Formula  Symmetry  Theory  Remark  c44 [GPa]  Polycrystalline Poisson's ratio ν (Hill average)  Polycrystalline longitudinal sound velocity [km/s]  Polycrystalline transverse sound velocity [km/s]  Debye temperature from elastic wave velocities [K]
Na3LiS4  P-3m1  PET-MAD-S 1.6+D3(BJ) (machine-learned potential)  doubtful: the cell is unstable against strain in DFT  10.35  0.313  4.886  2.550  313.7